Calculated properties

Within DFT (LDA), the Bi₂S₂Se (100) surface (space group Immm) (12.2 Å thick film) (remark: doubtful: the cells may differ in a second way, such as a distortion that only some of them made, so their differences needn't come from the stated change) is found to have a calculated energy band gap of 1.2 eV.
Al₂SeSTe (space group Cc) was studied in HSE12, where its calculated energy band gap equals 3.7 eV.
A neutral Ge vacancy in Al5Ge (space group Cmmm) (36-atom cell, Ge-rich) was studied in DFT (r2SCAN), where its defect formation energy equals 0.2 eV.
Within rVV10, a neutral S-on-Se antisite in GaAlSeS (space group P3m1) (36-atom cell, from the pure elements) is found to have a defect formation energy of -0.4 eV.
A Hg dopant on an Al site (site 1 of 2) in Ga₃Al₂BAs₆ (space group P3m1) (1 in every 6 substituted) was studied in rSCAN (remark: doubtful: it includes the strain energy of another functional's geometry), where its substitutional energy equals 2.3 eV.
Within hybrid DFT (HSE06), CoPt2Ni (space group R-3m) is found to have a magnetic moment per atom of 0.9 μB/atom.
MgCd₂Zn₃Se₆ (space group Cm) was studied in RS-DDH, where its calculated largest spacing between adjacent energy levels near the Fermi level equals 2.361 eV and its calculated E_LUMO − E_HOMO equals 2.361 eV.
Within MACE-MPA-0 (machine-learned potential), BaFeSi₃ (space group I4mm) (remark: without LO-TO splitting) is found to have a top zone-centre optical mode of 317 1/cm.
Within LAK, a neutral Pt vacancy (next to 10 Pt and 2 W) in WPt5 (space group R32) (24-atom cell, W-rich) (remark: doubtful: it includes the strain energy of another functional's geometry) is found to have a defect formation energy of 0.2 eV.
Within hybrid DFT (HSE06), a neutral missing Ge atom (site 7 of 8) in Ti₂PtPdGe₂ (space group Pm) (48-atom cell, μ_i = μ_i(pure element)) (remark: doubtful: it includes the strain energy of another functional's geometry) is found to have a defect formation energy of 4.5 eV.
Within PBEsol+D3, a 2D slab of alpha-MgCl₂ (2L) is found to have an energy of cleavage of 0.2 J/m2.
Within v2-sregTM, the IrCoNiAl₃ (010) surface (space group Amm2) (8.2 Å thick film) is found to have a max. atomic spin moment m_s of 0.962 μB.